First-principles data

Sc4SSe5 (C2/m)
functional: r2SCAN+rVV10+SOC
near-Fermi-level density of states (DOS, window half-width ≈ 0.4 eV): 0.111 states/eV per atom

AlY₄S₃ (Cmmm, orthorhombic), P_S (site 2 of 2), sublattice concentration 1/12
functional: DFT (LDA)
near-Fermi-level density of states (DOS, window half-width ≈ 0.4 eV): 0.366 states/eV per atom

ZrHf₂Sc₈ (P-1, triclinic), Nb_Sc (next to 2 Hf, 9 Sc and 1 Zr), sublattice concentration 1/24
functional: DFT-HSE06
near-Fermi-level density of states (DOS, window half-width ≈ 0.4 eV): 1.054 states/eV per atom

Ta₃HfC₄ (Cmmm, orthorhombic)
functional: r2SCAN+D3(BJ)-ATM
near-Fermi-level density of states (DOS, window half-width ≈ 0.4 eV): 0.279 states/eV per atom